compound & space group & theory & CIE L* & colour parameter a* & colour coordinate b* & CIELAB chroma C* \\
\hline
antiperovskite Ce₃InC & - & DFT-r2SCAN & 75 & 0.00 & 8 & 8 \\
orthorhombic Ta₂Rh₅Al & Pbam, #55 & DFT-r2SCAN & 79 & 0.00 & -1 & 1 \\